Simulation summary

r2SCAN+U, Reuss's bound at 300 K gives Mn5O8 (C2/m) a KR (300 K, r2SCAN+U) of 147.8 GPa.